First-principles data

- AgIn7La2 in P4mm, tetragonal: r²SCAN interband imaginary permittivity ε″ at 3 eV 16, interband imaginary permittivity ε″ at 5 eV 4.5
- Au4Cu2Pd5 in C2/m, monoclinic: r²SCAN interband imaginary permittivity ε″ at 3 eV 10, interband imaginary permittivity ε″ at 5 eV 5.0